1. lanthanum silver titanium oxide LaAgTi2O6 in Pc, no. 7: r2SCANh theoretical energy gap 2.79 eV
2. chromium tantalate (CrTaO4) in P2/m, no. 10: r2SCAN+U formation energy -2.75 eV atom⁻¹
3. BO in Immm: r2SCAN meta-GGA density 1.85 g cm⁻³, signed distance to the hull of all other phases (positive above) 240 meV/atom, E_coh per atom 6.39 eV atom⁻¹
4. thallium manganese bromide TlMnBr3 in Pnma, no. 62, wavelength: 193: HSE06 with independent particles, at long wavelengths n(0) (HSE06, IPA) 2.09, zero-frequency IPA birefringence from the HSE06 band structure 0.013
5. ZrSi2 in P42/nmc, (110) surface: r2SCAN meta-GGA surface energy 1.70 J/m²
6. titanium tantalum tungsten carbide Ti2TaWC4 in P2/m, no. 10: r2SCAN meta-GGA atomic volume 10.4 A^3/atom
7. Mg6Cd2SeS7 in P3m1, no. 156: HSE06 hybrid DFT theoretical direct gap E_g^dir 2.46 eV
8. K2B2S5 in Pnma: HSE06 hybrid DFT atomic volume 27.0 A^3/atom
9. aluminium vanadate (AlVO4) in P-1, no. 2: r2SCAN meta-GGA theoretical direct gap E_g^dir 2.42 eV
10. barium mercury tantalum oxide Ba2HgTaO6 in Fm-3m, no. 225, (110) face: r2SCAN+rVV10 electron work function 6.00 eV
11. Ag2MgGeTe4 in I-4, no. 82, temperature: 900, bands: hse06, carriers: holes, doping: 19: strained cells' stresses (r2SCAN) P-wave modulus M as provided to AMSET 60 GPa
12. Rb3As9P2 in Pbcn, no. 60: r2SCAN+rVV10 modulus of elasticity in shear 4 GPa, elastic modulus (E) 11 GPa